Simulation summary

Task: estimate the r2SCAN+D3(BJ) result for a two-dimensional crystal of monoclinic NbS8SnTi2 in No. 5 (1 layer).
Answer: formation energy from the elements -1.12 eV/atom

Task: estimate the PBEsol result for tetragonal AlCo2Fe in No. 139.
Answer: polycrystalline transverse sound velocity 3.828 km s⁻¹ and Debye temperature from elastic wave velocities 568.3 K

Task: estimate the r2SCAN result for Pb5SSe2Te2 in Cm (remark: doubtful: the k-mesh, or the interpolation on it, may be too coarse).
Answer: a 14.78 Å, b 4.439 Å and lattice constant c 10.91 Å

Q: What does r2SCAN give for the (110) surface of Rb2Ni3S4 in Fmmm (10.0 Å film) (remark: doubtful: a missing or small moment may come from starting with too little spin, or none)?
A: The γ_surf is 0.91 J m⁻².

Q: What does LDA give for mercury on the gallium site in CGaTa2 MAX phase (1 in 8)?
A: The DOS within ~0.4 eV of EF is 0.369 states/eV per atom.

Q: What does r2SCAN+rVV10 give for a neutral selenium-on-manganese antisite in trigonal LiMn2Se6Zr in No. 164 (30-atom cell)?
A: The DOS within ~0.4 eV of EF is 0.309 states/eV per atom, the electron spin polarization in an energy window around EF is 90.53 %, the net spin magnetisation per cell is 18 Bohr magnetons and the maximum local spin moment is 3.899 Bohr magnetons.

Task: estimate the r2SCAN result for In8Bi7P in Imm2.
Answer: calculated density 6.449 g/cm3, mean nearest-neighbor separation 2.810 Å, a 9.421 Å, b 11.58 Å, lattice constant c 11.39 Å and average distance between Bi and its 4 nearest neighbours 2.921 Å

Task: estimate the r2SCAN+D3(BJ) result for a neutral platinum vacancy in rhombohedral Pt3Te8 in No. 148 (33-atom cell, Te-rich) (remark: doubtful: it includes the strain energy of another functional's geometry).
Answer: ΔEf 0.30 eV

Task: estimate the PET-OMat-S (machine-learned potential) result for a neutral copper-on-germanium antisite (site 2 of 3) in tetragonal Ca2Cu3Ge4Zn in No. 115 (30-atom cell, from the pure elements).
Answer: ΔEf 0.32 eV

Q: What does PBEsol give for cadmium on the manganese site in tetragonal FeMnSn4 in No. 97 (1 in 4)?
A: The ΔE_sub is 1.07 eV.

Task: estimate the r2SCAN result for monoclinic AgBa2Sn2 in No. 12 (remark: doubtful: this method may have relaxed the cell to another structure than the given one).
Answer: DOS within ~0.4 eV of EF 0.519 states/eV per atom

Task: estimate the r2SCAN result for the (100) surface of Cu2NiAsS4 in I-42m (10.4 Å film).
Answer: work function φ 5.25 eV